First-principles data

| formula | system | functional | remark | result |
|---|---|---|---|---|
| Nb substituted at the Zr position in non-crystalline Zr41Si11N48 | mean over sites | RPBE on r2SCAN geometries | not checked against measurements; a learned potential made the glass; sites were chosen for an easy hop of the host's atom | binding energy to a neighbouring Zr vacancy (positive if they attract) 0.00 eV |
| V on Zr's site in amorphous ZrB2 | mean over sites | RPBE on r2SCAN geometries | not checked against measurements; a learned potential made the glass; some hops differ from the host atom's; sites were chosen for an easy hop of the host's atom | binding energy to a neighbouring Zr vacancy (positive if they attract) -0.11 eV; activation energy of the vacancy hop relative to Zr's own (barrier difference less binding) 0.32 eV |